First-principles data

orthorhombic CuGaSeS (I2₁2₁2₁), SL with (m, n) = (1, 1) | BLYP | directionally averaged hole effective mass (harmonic mean) 0.173 m₀
tetragonal Mg₂RbAgF₆ (P4/mmm), SL with (m, n) = (1, 1) | DFT-PBEsol | directionally averaged hole effective mass (harmonic mean) 3.073 m₀
ZnHgS2 (Pmn21) | PW91 | directionally averaged hole effective mass (harmonic mean) 0.219 m₀
wurtzite gallium nitride (P6₃mc) | DFT-PBE | directionally averaged hole effective mass (harmonic mean) 0.383 m₀; vs expt.: hole mass 0.6 m_e (300 K)
orthorhombic Cd₃STe₂ (Imm2) | DFT-PBEsol | directionally averaged hole effective mass (harmonic mean) 0.144 m₀
orthorhombic RbLaHf₂O₆ (Amm2) | DFT-PBEsol | directionally averaged hole effective mass (harmonic mean) 1.341 m₀
trigonal ordered Mg₀.₂₅Cd₀.₂₅Zn₀.₅S (P3m1), SL with (m, n) = (1, 1) | DFT-PBEsol | directionally averaged hole effective mass (harmonic mean) 0.518 m₀
monoclinic ordered Sn₀.₅Ge₀.₅Se₀.₂₅S₀.₂₅Te₀.₅ (Pm), SL with (m, n) = (2, 2) | rev-vdW-DF2 | directionally averaged hole effective mass (harmonic mean) 0.381 m₀